Simulation summary

Within r2SCAN+rVV10, a free-standing (101) film of 6 cation layers cut from tetragonal (P42/nmc) HfO2 (indexed on a 3.6 × 3.6 × 5.2 Å cell, with 2 H2O taken up on each face, doped with 1 Ti for Hf per 45 Å² cell, dopants in the outermost cation layer at the face with the lower vacuum level before doping) (remark: this method missed its lab check; includes the doped film's leaving its phase) is found to have an energy of Ti segregation from the film's central layers (negative if exothermic) of -0.534 eV per Ti.